compound	space group	system	functional	remark	result
NiVPt	No. 129	1 + 1 superlattice	MACE-MPA-0 (machine-learned potential)	-	shear modulus (Hill average) 20.93 GPa; Young's modulus (Hill average) 60.02 GPa; Poisson's ratio (Hill average) 0.434; longitudinal speed of sound in a polycrystal 4.004 km/s; transverse speed of sound in a polycrystal 1.370 km/s; elastic Debye temperature 187.5 K
Ga2TeSe	-	2D form, two layers, turned 180°, Se over Ga	PBE+D3(BJ)	doubtful	electron affinity 3.86 eV
InGaAl2P4	No. 6	1 + 1 superlattice	DFT (PBEsol)	-	hole mass (harmonic mean over directions) 0.343 m_e
CdF2	-	2D form, two layers, parallel, F over Cd	PBE+D3(BJ)	-	binding energy of the two layers 0.436 J/m²
HfZrTiSnO8	No. 21	2 + 2 superlattice	SevenNet-l3i5+D3(BJ) (machine-learned potential)	-	shear modulus (Hill average) 41.09 GPa; Young's modulus (Hill average) 114.3 GPa; Poisson's ratio (Hill average) 0.391; longitudinal speed of sound in a polycrystal 6.316 km/s; transverse speed of sound in a polycrystal 2.671 km/s; elastic Debye temperature 377.1 K
WSeTe	-	2D form, two layers, turned 180°, Te over a hollow	hybrid DFT (HSE06)	doubtful	ionization potential 5.65 eV
Ga6As4BiSb	Pmn21	2 + 2 superlattice	DFT (PBE)	-	calculated band gap 0.00 eV
Cd2MgZnS2Se2	No. 156	1 + 1 superlattice	DFT (PBEsol)	-	formation energy -0.79 eV/atom
TaNbCN	No. 25	3 + 3 superlattice	MACE-MPA-0 (machine-learned potential)	-	formation energy -0.64 eV/atom
HfSe2	-	2D form, two layers, parallel, Se over Hf	revTPSS	-	electron affinity 5.15 eV
K2SeBr3Cl3	No. 160	1 + 1 superlattice	DFT (r2SCAN)	-	density 3.132 g/cm³; mean distance to the nearest neighbour 2.726 Å; lattice constant a 7.250 Å; lattice constant c 17.59 Å; mean distance from Br to its nearest neighbour 2.556 Å; mean distance from Cl to its nearest neighbour 2.429 Å
Sn2Ge2TeSSe2	No. 6	3 + 3 superlattice	DFT (LDA)	-	calculated band gap 0.17 eV
TaSnC2	No. 186	-	DFT (PBEsol)	-	volume 15.1 Å³/atom
ZrNbN2	C2/m	-	WC	-	density of states within about 0.4 eV of the Fermi level 0.364 states/eV per atom
MgGeAs2	No. 122	-	DFT (PBE)	-	volume 25.9 Å³/atom
ZnPbHg2S2Te2	No. 156	2 + 2 superlattice	PBE+D3	doubtful: it includes the strain energy of another functional's geometry	formation energy -0.30 eV/atom